HSE06-D3(BJ)//r2SCAN+rVV10 gives methoxytrimethylsilane adsorbed on methylated amorphous SiO2 (a model of SiOCH), with 2.8 Si-CH3 and 1.4 OH per nm² (1.45 nm² cell) (remark: not checked against measurements; one patch of a glass that a learned potential made; the slab may have a lower form) an adsorption energy for molecular (undissociated) adsorption, negative if favorable of -0.97 eV.
vdW-DF2 predicts that H2O adsorbed on bare θ-TaN(0001), ending in Ta (coverage 1.12 per nm², intact) (remark: the same calculation in r2SCAN+rVV10 missed its lab check; the surface is metastable, as it has a lower form; at best metastable, as a reacted form is lower in r2SCAN+rVV10) has an adsorption energy, defined as E(adsorbate/surface) − E(surface) − E(free adsorbate) of -0.63 eV.
RPBE predicts that hafnium–silicon divacancy in orthorhombic HfSi$_{2}$ (Cmcm, no. 63) (remark: the same calculation in r2SCAN missed its lab check on diffusion in compounds; a lower path may exist) has an energy barrier for migration in the a direction, E$_{m}$ of 2.16 eV, a total activation enthalpy of diffusion along [100], ΔH$_{f}$ + ΔH$_{m}$, at stoichiometry and 300 °C of 3.63 eV, a c-axis migration barrier of 2.00 eV and an activation energy for diffusion along c (formation + migration), stoichiometric crystal at 300 °C of 3.47 eV.
HSE predicts that lanthanum on zirconium's site in a stack of monoclinic ZrO$_{2}$(010) sandwiched between TiN(001) electrodes (2.7 Å from the outermost atomic plane of the electrode at interface 1, coordinated by 1 N and 6 O, 9.2×10¹³ cm⁻²) (remark: one site in one model; only its sign was checked against measurements) has an electron Schottky barrier shift (positive if the effective work function rises) of 0.01 eV.
HSE06 (partly with r2SCAN force constants) + T-matrix and Boltzmann transport predicts that interstitial Mo in wurtzite AlN (P63mc) (neutral, 1e20 defects/cm³) (remark: the same calculation in r2SCAN missed its lab check; from a small supercell, whose images affect the defect strongly) has an avg. phonon-defect scattering rate (ΔIFC only, f = 2 THz) of 0.23 ns⁻¹, an avg. phonon-defect scattering rate (ΔIFC only, f = 3 THz) of 1.2 ns⁻¹, an avg. phonon-defect scattering rate (ΔIFC only, f = 4 THz) of 4.1 ns⁻¹, an avg. phonon-defect scattering rate (ΔIFC only, f = 6 THz) of 58 ns⁻¹, an avg. phonon-defect scattering rate (ΔIFC only, f = 8 THz) of 150 ns⁻¹ and an avg. phonon-defect scattering rate (ΔIFC only, f = 12 THz) of 220 ns⁻¹.
r2SCAN+rVV10 gives 1,3-dimethylimidazol-2-ylidene adsorbed on bare Ru(0001) (adsorbed as the whole molecule, 0.99 per square nanometre) a shortest interfacial C-Ru bond, adsorbate C to substrate Ru of 2.12 Å, a shortest interfacial N-Ru bond, adsorbate N to substrate Ru of 2.07 Å, a largest change in C-N bond length on adsorption of 0.093 Å and a maximum change in C–C bond length upon adsorption of 0.077 Å.
PBEsol on r2SCAN+rVV10 geometries gives a shorted capacitor of polar (Pca21) HfO2 (001) between W(110) electrodes (8 cation planes thick, bcc W strained to fit the film, abrupt single-domain model, polarization counted from cubic fluorite) (remark: the same calculation in HSE06 missed its lab check) an electron Schottky barrier height with polarization pointing away from the interface of 1.68 eV, an E$_{C}$ − E$_{F}$ at the interface that the polarisation points towards of 1.93 eV, a φ$_{Bp}$ at the interface where P points from the electrode into the film of 2.73 eV and a hole barrier height for polarization directed toward the interface of 2.48 eV.
r²SCAN gives ScPtGa (Pnma) (r2SCAN structure, axes b < a < c) a ballistic-limit conductance per cross-sectional area, current crossing the (111) plane of 0.580 ×10¹⁵ S/m².
DD-RSH-CAM predicts that interstitial Zn in α-quartz GeO2 (P3121) has a nearest-neighbour Zn–O distance, charge state +2 of 1.98 Å and a nearest-neighbour Zn–O distance, charge state 0 of 1.81 Å.
B2GP-PLYP-D3(BJ)//ωB97X-D3(BJ) gives the gas-phase dissociative ionization e⁻ + AlCl(OH)2 → AlCl(OH) + OH⁺ + 2 e⁻ (remark: not checked against measurements) a thermodynamic threshold (T = 0 K) of 18.37 eV.
r2SCAN+rVV10 gives the reaction Si-N + NH3 → Si-NH2 + H-N of one molecule with one Si-N bond in hydrogenated amorphous silicon nitride (a-SiN:H, 20 at.% H, Si$_{44}$N$_{62}$H$_{26}$ supercell) (attack at the Si of one SiN4 unit, 1.71 Å bond taken as typical, leaving N shared by 3 Si at 111° and 131° to this bond) (remark: barely checked against measurements; the glass is a bond-switching model; probably about 0.2 eV too low, to judge by coupled cluster on molecules; the attacked bond doesn't fully break) a saddle-point energy (isolated molecule + pristine glass taken as zero) of 3.34 eV and an E$_{TS}$ − E(lowest state of the molecule beside the bond) of 2.35 eV.
r2SCAN+rVV10 on rescaled PBEsol geometries predicts that the (7 $\bar{1}$ 1) surface plane of cubic Ir (Fm$\bar{3}$m, no. 225) (off-cut from (100), not reconstructed) (remark: not checked against measurements) has a surface formation energy of 3.58 J m⁻².